First-principles data

MgSn$_5$Te$_6$ (space group C2/m, monoclinic), Ga substitutional on Sn (site 2 of 3), sublattice concentration 1/15
functional: HSE06
remark: doubtful: it includes the strain energy of another functional's geometry
substitutional energy: 0.29 eV

WAl$_{12}$ (space group Im$\bar{3}$, cubic), Na substitutional on Al, sublattice concentration 1/24
functional: PBEsol
substitutional energy: 1.74 eV